* Ti-doped wurtzite Al0.75Sc0.25N with Ti on 12.5% of cation sites and charge-compensating vacancies on 4.17% of cation sites, zero stress, one Al28Sc12Ti6N48 special quasirandom structure (SQS): DFT (PBEsol) (remark: not checked against measurements) lattice constant a 3.321 angstrom, c 4.685 angstrom
* RuOF4 + HCl → Ru(OH)ClF4 (addition, gas phase): PBE0-D3(BJ)//ωB97X-D3(BJ) (remark: not checked against measurements; spin-contaminated) enthalpy of reaction at 298 K 26.3 kJ mol⁻¹
* WN (Pm-3m), Cu incorporated on the W sublattice (CuW): optB86b-vdW on r2SCAN geometries (remark: not checked against measurements) Cu impurity formation energy, referenced to bulk Cu and bulk W 3.11 eV
* zinc blende BN, B monovacancy (VB), charge -1, spin 1, about Cs symmetry, nucleus: B with 4 N at 1.52 to 1.59 Å, 1.52 Å from the atom with the most spin, mean of 4 alike: hybrid DFT (HSE06) e²qQ/h for ¹¹B 0.44 MHz, EFG asymmetry (V_xx − V_yy)/V_zz 0.77, net spin within the atom's Voronoi cell -0.005 electrons, integrated s spin density inside the atomic PAW sphere -0.004 electrons, atomic p spin population ρ_p (PAW sphere) -0.011 electrons
* x = 1.75 composition of a-SiOₓ modeled by Si40O70, one H2O molecule, lowest-energy solute site in one amorphous cell, centred 2.5 Å from the nearest atom of the solute-free host, minimum solute–host separation r(H–O) = 1.88 Å: PBE0-D3(BJ) on r2SCAN+rVV10 geometries (remark: not checked against measurements; the glass is a bond-switching model) solution energy (relative to the free gas, negative if bound) -0.49 eV
* gas-phase oxygen transfer MoO2(acac)2 + CO → MoO(acac)2 + CO2, acac: acetylacetonate: transition-state theory with Eckart tunneling on ωB97M-V//ωB97X-D3(BJ) (remark: this method missed its lab check on rates; spin-contaminated) log10 of the high-pressure-limit rate constant (cm³ molecule⁻¹ s⁻¹) at 100 °C -32.2, log10 of the high-pressure-limit rate constant (cm³ molecule⁻¹ s⁻¹) at 200 °C -28.4, log10 of the high-pressure-limit rate constant (cm³ molecule⁻¹ s⁻¹) at 300 °C -25.8, log10 of the high-pressure-limit rate constant (cm³ molecule⁻¹ s⁻¹) at 400 °C -23.9
* amorphous In-Ga-O with In:Ga = 3:1, O atom (bonded to 1 In and 2 Ga; 2.62 Å from the defect) at interstitial H (charge -1; as H on metal; nearest metals In at 1.8 Å, In at 2.0 Å, Ga at 3.3 Å, Ga at 3.4 Å and Ga at 3.5 Å): LAK on r2SCAN geometries (remark: such values missed their lab check; a learned potential made the glass; usually not the lowest form at this charge; includes a lasting rearrangement of the glass) C_Q(¹⁷O) 4.20 MHz
* clean W(110) surface, C atom (bonded to H and 2 C, and to W of the surface; one of 2 alike) of intact adsorbed PhSH, adsorbed at an areal density of 0.88/nm²: r2SCAN+rVV10 (remark: at best metastable, as a reacted form is lower) r(C-H) 1.08 angstrom, minimum bond distance r_min(C–C) 1.44 angstrom, maximum C–C bond length 1.47 angstrom, bond length between adsorbate C and surface W 2.27 angstrom, z − z(top heavy atom of the adsorbate-free surface) 2.2 angstrom
* a-InGaZnO (In:Ga:Zn = 2:1:1), In atom (neighbours O at 2.05, 2.07, 2.15, 2.21 and 2.33 Å; nearest metal In at 3.16 Å; 2.75 Å from the defect) at interstitial H (charge +1; as a hydroxyl; nearest metals Ga at 2.5 Å, Zn at 2.6 Å, In at 2.7 Å, Zn at 2.8 Å and In at 3.0 Å): LAK ΔSCF on r2SCAN geometries (remark: not checked against measurements; a learned potential made the glass; includes a lasting rearrangement of the glass; without the cell's charged background, about 0.2 eV higher per unit of positive charge) In 3d core-level binding energy shift relative to the In average in the defect-free film 0.36 eV
* amorphous InGaZnO4 generated with a cooling rate of 270 K/ps, O atom (bonded to 2 In and 1 Zn; to 3 In and 1 Zn without the defect; 2.70 Å from the defect) at an O vacancy holding one H (charge -1; as H on metal; the missing O was bonded to 2 In, 1 Ga and 1 Zn; nearest metals Zn at 1.8 Å, In at 1.8 Å, Ga at 1.9 Å, In at 2.7 Å and Ga at 3.3 Å): DFT (r2SCAN) (remark: not checked against measurements; a learned potential made the glass; it may ionize in a larger cell; metals trap two of the electrons, and in HSE06 such forms are almost never as stable as charge +1; includes a lasting rearrangement of the glass; without the cell's charged background, about 0.2 eV higher per unit of positive charge; with the core hole its sign may differ) O 1s binding energy shift in the initial-state approximation, relative to the O mean in the pristine film -0.67 eV, initial-state O 1s core-level shift (CLS) from the same atom's binding energy in the pristine structure -0.39 eV
* the product complex of the gas-phase abstraction IrF6 + SiCl3 → IrF5 + SiCl3F, triplet: ωB97X-D3(BJ) entropy change from the isolated reactants at 298 K and 1 bar -148.7 J/(mol K), Ir–Cl bond length (additional bond between the reactants) 2.41 angstrom, Mayer bond order of the additional Ir–Cl bond between the two reactants 0.45, Hirshfeld charge of the first reactant fragment -0.46 e, excess of spin-up over spin-down electrons on the first reactant's atoms 1.99
* dissociative electron ionisation of an isolated Hf(OH)3 molecule into Hf(OH)2⁺, neutral OH and 2 outgoing electrons: ωB97M-V//ωB97X-D3(BJ) (remark: not checked against measurements) reaction threshold energy from thermochemistry at 0 K 12.00 eV
* aqueous acid attack by H3O⁺ on cluster-modeled GaN (Ga(OH)2(H2O)-NH2) with hydrolytic Ga-N bond rupture, microsolvated by 3 additional H2O, c(etchant) = 1 mol/L, bond hydrolysis: ωB97M-V/SMD//B3LYP-D4 (remark: this method missed its lab check; includes the metal's uptake of water; the metal may hold too few waters) relative Gibbs energy of the pre-reactive complex (25 °C, separated reactants as zero) -1.2 kJ mol⁻¹, Gibbs energy of the transition state relative to the separated reactants (Ga-N breaks and H transfer, 25 °C) 40.4 kJ/mol, free energy of the product complex with respect to the isolated reactants at 25 °C -5.8 kJ mol⁻¹
* 1T-HfS2 monolayer, free-standing, with one top-side S point vacancy and one Ti atom: HSE06+rVV10 on r2SCAN+rVV10 geometries (remark: the same calculation in r2SCAN+rVV10 missed its lab check; may not be converged) saddle-point energy for passing through, measured from the free-atom limit -1.58 eV, saddle-point energy for permeation through the sheet, relative to an adatom on the pristine sheet 2.21 eV
* layered hexagonal (held flat) Al0.75Sc0.25N with Zn on 12.5% of the cation sites and compensating vacancies on 4.17% of the N sites, stress-free, one quasi-random Al30Sc12Zn6N46 cell: DFT (PBEsol) (remark: not checked against measurements) energy difference from the wurtzite phase, E − E_wurtzite 48.6 meV per formula unit
* clean Mo(110) surface, C atom (in C2H5S; bonded to 3 H and C) of the adsorbed product of the step EtSH → SEt* + H* (EtSH dissociates at a bond to H), adsorbed at an areal density of 0.89/nm²: r2SCAN ΔSCF on r2SCAN+rVV10 geometries (remark: its lab check passed, but had no case like this; the product may have lower forms) carbon 1s electron binding energy below the Fermi level after calibration against a single experimental peak 285.17 eV